First-principles data

| compound | space group | system | method | remark | result | measured |
|---|---|---|---|---|---|---|
| tetragonal ordered Hf0.25Zr0.75O2 | P-42m | -3% biaxial strain in the (110) plane | r2SCAN+D3(BJ) | without LO-TO splitting | highest phonon wavenumber at q = 0 (without LO–TO splitting) 742 cm-1 | - |
| orthorhombic SnGe2SiO8 | Immm | - | PBE | - | directional harmonic mean hole mass ⟨1/mh*⟩⁻¹ 1.443 m₀ | - |
| Zn2SeTe | P3m1 | +3% shear strain between [11-20] and [1-100] | PBE | - | strain energy 1.718 meV atom⁻¹; stress in shear 0.695 GPa | - |
| trigonal ordered Sn0.375Si0.125Ge0.5 | P3m1 | -1.5% biaxial strain in the (11-20) plane | PBE+SOC | - | volume per atom 28 Å³ per atom | - |
| cubic YSe | Fm-3m | on the lattice of YS | LDA | - | N(E) within ~0.2 eV of EF 0.388 states/eV per atom; average band velocity magnitude at EF 10.39 10⁵ m/s; shear modulus (VRH average) 55.97 GPa; Hill-averaged Young's modulus 150.3 GPa; elastic tensor component C11 407.2 GPa; elastic tensor component C12 35.45 GPa | - |
| Al2SeS | P3m1 | P3m1 order with 33% unlike pairs | rSCAN | doubtful: it includes the strain energy of another functional's geometry | ΔE relative to the P-6m2 ordered structure (33% unlike pairs) 0.200 meV atom⁻¹ | - |
| ordered HfSe0.75S1.25 | - | ultrathin sheet, +1.2% biaxial strain in its plane | HSE06@PBE | - | calculated band gap Eg 1.7 eV | - |
| hcp Zn | P63/mmc | +1% uniaxial strain along [0001] | r2SCAN | without LO-TO splitting | highest phonon wavenumber at q = 0 (without LO–TO splitting) 140 cm-1 | unstrained Zn (hcp, P63/mmc): highest zone-centre phonon = 4.57 THz (80 K, Γ3+ mode) |
| Ge3Si5 | Amm2 | -2.4% uniaxial strain along [010] | SevenNet-l3i5 (machine-learned potential) | - | volume per atom 21 Å³ per atom | - |
| TiPdSi2 | Pmn21 | -1% uniaxial strain along [001] | PBE | - | N(E) within ~0.2 eV of EF 0.422 states/eV per atom | - |
| trigonal CdZnSSe | P3m1 | -2.4% biaxial strain in the (0001) plane | Stillinger-Weber (force field) | - | volume per atom 23 Å³ per atom | - |
| orthorhombic CsCoHfF7 | Cmcm | - | r2SCAN | - | largest atomic spin magnetic moment 2.780 μ_B | - |
| AsNbO4 | P-1 | - | r2SCAN+D3(BJ)-ATM | - | calculated band gap Eg 2.6 eV | - |
| Na2CO3 | C2/m | +1.5% biaxial strain in the (001) plane | r2SCAN | doubtful | directional harmonic mean hole mass ⟨1/mh*⟩⁻¹ 3.318 m₀ | - |
| rhombohedral ordered MgS0.6Se0.4 | R3m | - | PET-MAD-S 1.6 (machine-learned potential) | - | softest optical mode frequency at q = 0 (negative if unstable) 40.64 cm-1 | - |
| rhombohedral TaSi4C5 | R3m | - | PET-MAD-S 1.6 (machine-learned potential) | - | elastic tensor component C44 106.7 GPa; Poisson's ratio (Voigt–Reuss–Hill average) 0.220; polycrystalline longitudinal elastic wave velocity vl 8.648 km s⁻¹; vt (polycrystal) 5.184 km s⁻¹; Debye characteristic temperature from elastic data 765.5 K | - |
| orthorhombic W4Cu3 | Fmm2 | - | EAM (force field) | doubtful: it relaxed to a cell whose proportions differ from the given one's by over 8%; without LO-TO splitting | highest phonon wavenumber at q = 0 (without LO–TO splitting) 240 cm-1 | - |
| WSSe | - | ultrathin sheet | revPBE | doubtful | electron affinity χ 3.3 eV | - |
| orthorhombic HfTaSi2 | Pmm2 | at 2.5 GPa | r2SCAN+SOC | - | N(E) within ~0.4 eV of EF 0.423 states/eV per atom | - |
| rhombohedral CdSnO3 | R32 | at 5 GPa | PET-OMat-S (machine-learned potential) | - | volume per atom 13 Å³ per atom | - |
| hexagonal AgY3S3TeSe | P-6 | - | PBEsol | - | unit cell dimension a 9.333 angstrom; unit-cell edge length c 4.313 angstrom; ρ_calc 3.457 g/cm³; nearest-neighbor distance averaged over all atoms 2.548 angstrom | - |
| cubic GeZrO3 | Pm-3m | at 6 GPa | PBE | - | calculated band gap Eg 1.5 eV | - |
| monoclinic ordered Sc0.5In0.5N | P2/m | - | PBEsol | - | formation energy -0.9 eV per atom | - |
| LaZn2Pt3 | Cmmm | +0.8% uniaxial strain along [010] | PBEsol | - | calculated band gap Eg 0.0 eV | - |